With r²SCAN, we obtain for neutral molybdenum on the hafnium site (MoHf) (8-fold site) in Hf4MoPd3 in P4/mmm (32-atom cell) an average outward breathing displacement of the defect's nearest neighbours of 0.121 Å and a maximum host-atom displacement of 0.536 Å. With LDA, we obtain for Ba2SnGeO6 in P21 (remark: doubtful: it includes the strain energy of another functional's geometry) a formation energy of -2.56 eV per atom. Calculations on a (100) slab of LaCoBN in P4/nmm (12.9 Å film) with HSEsol+SOC yield a calculated band-gap energy of 0.00 eV. Calculations on Re3Cl8F in P1 (close pair) with r²SCAN (remark: doubtful: it includes the strain energy of another functional's geometry) yield a pairwise interaction energy ΔE_int (positive = repulsive) of -0.361 eV. Calculations on a free-standing 2D crystal of vanadyl phosphate with HSE12s yield an ionization potential of 9.13 eV. Calculations on AuHgS in C2/m with MACE-MPA-0 (machine-learned potential) yield a Voigt–Reuss–Hill shear modulus of 8.21 GPa, a Young's modulus (Voigt–Reuss–Hill average) of 22.26 GPa, a polycrystalline Poisson's ratio ν (Hill average) of 0.356, an aggregate compressional wave velocity V_P of 2.022 km/s, a transverse acoustic velocity v_T in polycrystalline form of 0.956 km/s and a Debye temperature from elastic constants of 107.5 K. With PET-OMat-S (machine-learned potential), we obtain for the (0001) surface of Fe3Pt in R-3m (4.3 Å film) a surface energy per unit area of 2.23 J/m2. Calculations on Zr5Sc3Fe2Co6 in C2 with r²SCAN yield a ρ of 6.841 g/cm3, a nearest-neighbor distance averaged over all atoms of 2.731 Å, a length of lattice vector a of 6.356 Å, a unit cell dimension b of 12.69 Å, a c of 6.355 Å and a cell angle beta (conventional cell) of 90.12 deg. With HSE, we obtain for chlorine substituting for fluorine (Cl_F) in HfVF6 in Fm-3m (4.17% Cl) a length of lattice vector a of 8.132 Å, a mean distance between the dopant and its 2 nearest neighbours of 2.422 Å and a lattice volume change on a per-atom basis of -1.004 %. With r²SCAN+D3(BJ), we obtain for WV3Se8 in Cm a total magnetic moment per atom of 0.21 μB/atom. With GGA-PBEsol, we obtain for a (010) slab of Sc3Zn4Al2 in C2/m (8.6 Å film) a work function Φ of 4.25 eV. With r²SCAN-L, we obtain for Mo substituting for Ge (6-fold site) in Ge3N4 in I41/amd (1 in 12) a calculated gap between the highest occupied and lowest unoccupied levels of 0.000 eV. Calculations on KMnVF6 in P312 with GGA-PBEsol yield a calculated band-gap energy of 0.00 eV. Calculations on a (10-10)-oriented film of La3Pt2NiSn3 (about 13 Å thick (on the ordered crystal's own axes)) with r²SCAN yield a work function Φ of 2.72 eV. With SOGGA, we obtain for a neutral Ga vacancy (site 1 of 3) in InGa5P6 in P2 (24-atom cell, from the pure elements) an energy of formation of 4.13 eV. Calculations on Hf3PtAl3Ge2 in P-62m with SevenNet-0 (machine-learned potential) yield a mean atomic volume of 17.4 Å^3/atom. Calculations on sulfur substituting for arsenic (SAs) (site 3 of 4) in InAl2As2Sb in P3m1 (1 in 12) with r²SCAN yield a calculated gap between the highest occupied and lowest unoccupied levels of 0.000 eV. Calculations on fluorine substituting for nitrogen (FN) (site 2 of 2) in Zr8Al4CN3 in P-3m1 (1 in 9) with GGA-PBEsol yield a substitution energy E_sub of 1.27 eV. With GGA-PBEsol, we obtain for Sc3In2Te6 in C2/m a compression modulus of 34 GPa. Calculations on a neutral native tantalum interstitial (Ta_i) in TaBSe in R-3m (24-atom cell) with rVV10 yield a density of states N(E) averaged over approximately E_F ± 0.4 eV of 0.428 states/eV per atom. Calculations on palladium substituting for nickel (PdNi) in PtNiCu3 in C2 (1 in 7) with N12 (remark: doubtful: it includes the strain energy of another functional's geometry) yield a substitution energy E_sub of -0.36 eV. With rev-vdW-DF2, we obtain for Zr2TaSe2S3Te in Cm a density of states N(E) averaged over approximately E_F ± 0.4 eV of 0.398 states/eV per atom. With r²SCAN, we obtain for a (110) slab of NbVMn2 in P4/mmm (6.2 Å film) (remark: doubtful) a total magnetic moment per atom of 0.58 μB/atom. Calculations on a (110) film of La3Ag2Zn (about 11 Å thick ({110} on the underlying cubic axes)) with vdW-DF2 yield a work function Φ of 3.25 eV. With r²SCAN, we obtain for a (11-20) slab of MnFe2Ni in P-6m2 (7.3 Å film) a density of states N(E) averaged over approximately E_F ± 0.2 eV of 0.787 states/eV per atom, a spin polarisation of the electronic states near the Fermi level of -51.11 % and a largest local spin magnetic moment μ_spin of 4.221 μB. With r²SCAN, we obtain for a (11-20) slab of Sc3C in R-3m (4.9 Å film) a work function Φ of 3.16 eV. With TM, we obtain for a (101) slab of NbRh in P4/mmm (4.6 Å film) (remark: doubtful: it includes the strain energy of another functional's geometry) a surface energy per unit area of 2.56 J/m2. Calculations on the (10-10) surface of YCu3Ga2 in P63/mmc (10.6 Å film) with HISS yield a calculated band-gap energy of 0.00 eV. With PET-OMAD-S (machine-learned potential), we obtain for neutral gallium on the rhodium site (GaRh) (next to 4 Ga, 1 Ge and 8 Rh) in Rh5Ga2Ge in Pbam (32-atom cell, from the pure elements) an energy of formation of -0.23 eV. With LDA, we obtain for a neutral nitrogen vacancy (VN) in TaWCN in P-6m2 (32-atom cell, from the pure elements) (remark: doubtful: it includes the strain energy of another functional's geometry) an energy of formation of 5.03 eV. With GGA-PBEsol, we obtain for the (110) surface of Sc5PdNi4 in P4/mmm (8.9 Å film) a work function Φ of 3.54 eV. With r²SCAN, we obtain for a neutral potassium vacancy (VK) in K2Na3AuO4 in C2/m (30-atom cell) a net magnetic moment of the simulation cell (spin only) of 1 μB and a largest local spin magnetic moment μ_spin of 0.114 μB.